| compound | symmetry | system | theory | remark | result |
|---|---|---|---|---|---|
| zinc-blende SiGe | F-43m | interstitial Si, an ordered alloy, in its lowest form at each charge | HSE06 | not checked against measurements | transition level above valence band (+2/0) 0.38 eV; pressure coefficient of the transition level's height above the valence band (+2/0) -4 meV/GPa; pressure coefficient of the transition level's depth below the conduction band (+2/0) -13 meV/GPa |
| Nb | Im-3m | Ga migration by the vacancy mechanism, path: the lowest for long-range travel, on Nb's site, paired with a vacancy of Nb | r2SCAN | an unconfirmed saddle; the same calculation in PBEsol missed its lab check | lowest principal value of the saddle's elastic dipole less the ground state's orientation average (positive if it expands the crystal) -1.5 eV; middle principal value of the saddle's elastic dipole less the ground state's orientation average (positive if it expands the crystal) 3.6 eV; highest principal value of the saddle's elastic dipole less the ground state's orientation average (positive if it expands the crystal) 3.6 eV |
| methylated a-SiO2 slab modeling SiOCH, bearing 2.8 Si-CH3 groups and 1.4 OH groups per nm² | - | bis(ethylcyclopentadienyl)ruthenium adsorbed on a full inhibitor layer of 1,3-dimethylimidazol-2-ylidene (bound by IMe + H* → C5H9N2*; 0.7 per nm²), 1.45 nm² slab cell, gas phase at 10 Pa | transition-state theory on ωB97M-V//r²SCAN+rVV10 | not checked against measurements; one patch of a glass that a learned potential made; the slab may have a lower form; with estimated vibrations | log10 of the equilibrium fractional coverage by the intact molecule, ignoring reactions (250 °C) -5.8 |
| bare RuAl(110) | - | Al atom (bonded to 3 C, and to 2 Ru and Al of the surface) of intact adsorbed AlMe3, coverage 1.00 per nm² | r²SCAN ΔSCF on r²SCAN+rVV10 geometries | not checked against measurements | core-level Al 2p3/2 binding-energy shift (relative to Al bonded to 3 C in gaseous AlMe3, after adding the adsorbate-free surface's work function) -1.85 eV; initial-state part of the Al 2p3/2 shift (relative to Al bonded to 3 C in gaseous AlMe3, after adding the adsorbate-free surface's work function) 1.01 eV; final-state (screening) part of the Al 2p3/2 shift (relative to Al bonded to 3 C in gaseous AlMe3, after adding the adsorbate-free surface's work function) -2.86 eV |